Computed values

DFT-LDA predicts that a (001)-oriented plutonium dodecaboride surface (Fm-3m) (film thickness 11.1 Å) has a magnetic moment of 0.4 μ_B/atom.
PET-OMat-S (machine-learned potential) predicts that LaPtAs (P-6m2) has an elastic modulus C44 of 34.85 GPa, a Poisson's ratio (Voigt–Reuss–Hill average) of 0.323, an aggregate compressional wave velocity V_P of 3.906 km s⁻¹, a polycrystalline transverse sound velocity of 1.999 km s⁻¹ and a θ_D from the mean sound velocity of 235.5 K.
r2SCAN+rVV10 predicts that Y4Hf3O12 (P-1) (remark: doubtful) has a hole effective mass (harmonic mean over directions) of 1.989 m0.
DFT-LDA predicts that a (100)-oriented KLiS surface (P4/nmm) (film thickness 4.3 Å) (remark: doubtful: it includes the strain energy of another functional's geometry) has a γ_surf of 0.5 J m⁻².
DFT (PBEsol) predicts that Ca2RuPt3Si4 (P-4m2) has a DOS within ~0.4 eV of E_F of 0.380 states/eV per atom.
DFT (r2SCAN) gives a neutral zinc antisite on the yttrium site in YZnIn6 (P4/mmm) (32-atom supercell, referenced to the pure elements) an E_form of 2.6 eV.
DFT (r2SCAN) gives a (001)-oriented CoPt surface (I41/amd) (film thickness 9.4 Å) a DOS within ~0.2 eV of E_F of 0.742 states/eV per atom, a spin polarisation in the vicinity of the Fermi level of -74.74 % and a maximum spin magnetic moment on a single atom of 2.205 μB.
DFT (r2SCAN) predicts that phosphorus at the sulfur position (next to 1 Cu and 3 Rh) in Rh3Cu3S8 (R-3m) (P doping level: 3.12%) has an a of 6.887 Å, a unit-cell parameter c of 17.11 Å, a mean distance between the dopant and its 4 nearest neighbours of 2.287 Å and a per-atom volume change ΔV/V_0 of -0.279 %.
DFT (r2SCAN) predicts that gold at the copper position in MgCu2SbS4 (I-42m) (1 in every 8 substituted) has an a of 5.576 Å, a unit-cell parameter c of 11.09 Å, a mean distance between the dopant and its 4 nearest neighbours of 2.678 Å and a per-atom volume change ΔV/V_0 of 1.143 %.
DFT (r2SCAN) predicts that Lu2PdPtSi2 (Pc) has a density of 10.18 g/cm^3, a mean nearest-neighbour (NN) spacing of 2.584 Å, an a of 5.685 Å, a b of 5.685 Å, a unit-cell parameter c of 7.688 Å and a cell angle beta (conventional cell) of 111.7 °.
r2SCAN+SOC gives bismuth at the tantalum position in L12 TaIr3 (Pm-3m) (1 in every 8 substituted) a substitutional energy of 4.9 eV.
DFT (PBEsol) gives a (110)-oriented NiCu2Zn3 surface (P4/mmm) (film thickness 5.6 Å) a γ_surf of 1.6 J m⁻².
DFT (r2SCAN) predicts that a neutral H interstitial in BaNi4Ga6 (P-6m2) (33-atom cell) has a DOS within ~0.4 eV of E_F of 0.379 states/eV per atom.
hybrid DFT (HSE06) gives hafnium at the molybdenum position (next to 6 Mo, 4 Nb and 4 Ti) in Ti2NbMo3 (C2) (1 in every 12 substituted) a DOS within ~0.4 eV of E_F of 0.745 states/eV per atom.
DFT (r2SCAN) predicts that BaCaSb (P4/nmm) has a mean atomic volume of 37 A^3/atom.
DFT (PBEsol) gives a (11-20)-oriented La2FePdO6 surface (R-3) (film thickness 5.6 Å) (remark: not the ground state) an E_vac − E_VBM of 5.2 eV.
DFT (PBEsol) predicts that Co2CuAl3 (P4/mmm) has a DOS within ~0.2 eV of E_F of 0.399 states/eV per atom.
DFT-LDA predicts that a (100)-oriented NaO2Cl surface (C2/c) (film thickness 5.8 Å) has an E_vac − E_VBM of 5.4 eV.
DFT (r2SCAN) predicts that germanium monophosphide (R3m) has a DOS within ~0.2 eV of E_F of 0.021 states/eV per atom.
r2SCAN+SOC gives the (001) surface of Rh2WO6 (P42/mnm) (4.5 Å film) an electron affinity (EA) of 4.8 eV.
DFT (r2SCAN) gives a neutral silver antisite on the palladium site in Sr5Pd2Ag (Fmmm) (32-atom supercell, referenced to the pure elements) an E_form of 0.8 eV.
DFT (r2SCAN) predicts that the (100) surface of In2Ga3As3Sb2 (Imm2) (6.3 Å film) has an E_vac − E_VBM of 5.0 eV.
DFT (r2SCAN) gives AgIn (P6/mmm) an a of 5.739 Å, a unit-cell parameter c of 4.797 Å, a density of 8.106 g/cm^3, a mean nearest-neighbour (NN) spacing of 2.885 Å and a minimum nearest-neighbour distance of 2.870 Å.
DFT (r2SCAN) gives titanium at the zirconium position in Zr2Pd9Zn (P4/mmm) (1 in every 4 substituted) an a of 3.969 Å, a unit-cell parameter c of 11.68 Å, a mean distance between the dopant and its 12 nearest neighbours of 2.773 Å and a per-atom volume change ΔV/V_0 of -1.303 %.
EAM (force field) gives TiFe3Al2 (P4/mmm) a Hill shear modulus of 35.76 GPa, a Young's modulus (Voigt–Reuss–Hill average) of 94.35 GPa, an elastic modulus C11 of 121.0 GPa, an elastic modulus C12 of 78.07 GPa, an elastic modulus C13 of 78.53 GPa and an elastic modulus C33 of 87.88 GPa.
mBEEF predicts that Sn2TiO4 (P42/mbc) (remark: doubtful: it includes the strain energy of another functional's geometry) has a ΔH_f of -2.2 eV/atom.
OFR2 predicts that a neutral vacant boron site (site 2 of 3) in ScAl2B3N6 (Cm) (36-atom supercell, referenced to the pure elements) (remark: doubtful: it includes the strain energy of another functional's geometry) has an E_form of 4.6 eV.
r2SCAN+SOC predicts that Sr3CaPt2Cu2Al8 (Cm) (remark: doubtful: it includes the strain energy of another functional's geometry) has a mixing enthalpy with respect to Amm2 Sr2PtCuAl4 and Amm2 Ca2PtCuAl4 of 6.625 meV per atom.
DFT (PBEsol) predicts that a (110)-oriented L10 TaIr surface (film thickness 6.0 Å) has a DOS within ~0.2 eV of E_F of 1.129 states/eV per atom.
DFT-LDA predicts that a neutral aluminum antisite on the gallium site in InGa6AlN8 (F-43m) (32-atom supercell, referenced to the pure elements) (remark: doubtful: it includes the strain energy of another functional's geometry) has an E_form of -1.9 eV.
DFT-LDA gives CsRbInBiI6 (R3) a ΔH_f of -1.2 eV/atom.
DFT (r2SCAN) predicts that the (11-20) surface of CdHg2Zn2S5 (R3m) (6.0 Å film) has an E_vac − E_VBM of 6.1 eV.